[r2SCAN+rVV10] hydroxylated (-111) surface of monoclinic HfO2 with 2.3 terminal and 2.3 bridging OH groups per nm², surface O atom (bonded to 3 Hf, and to Mo of the adsorbate; 1.1 Å below the adsorbate-free surface's top heavy atom) beside the adsorbed product of the step O-MoCl4* + H2O → O-MoCl3(OH)* + HCl (earlier: MoCl5 binds at O-H and loses Cl as HCl), 0.76 nm⁻² coverage (remark: the product may have lower forms): O-Hf bond length (min) = 2.24 Å, longest O–Hf bond length = 2.43 Å, O–Mo bond length to the adsorbate = 2.05 Å